Simulation summary

Co2GaLi (No. 139), double counting: fixed, bands: r2scan, kelvin: 600 | r2SCAN+DMFT at 600 K with a fixed double counting, paramagnetic | DMFT gap in the paramagnetic phase 0.0 eV
Co6InN3 (Cmmm) | r²SCAN | formation energy from the elements 0.1 eV atom⁻¹
Ta2ON2 (Pca21) | r²SCAN | theoretical density 11.86 g/cm3 | formation energy with respect to competing phases 43 meV per atom | cohesion energy 7.47 eV atom⁻¹
P5Ti2V3 (No. 194), NM calculation | r2SCAN+rVV10 | atomic volume 14 Å³/atom
BeCN2(001) surface (No. 57) | r²SCAN | specific surface energy 0.1 J m-2
Ga3WN5 (P3m1) | r²SCAN | atomic volume 11 Å³/atom
Fe3SnO5F3 (Pm) | r2SCAN+U | bulk modulus K 160 GPa
AgPSe (Pnma), (010) surface | r2SCAN+rVV10 | work function φ 5.2 eV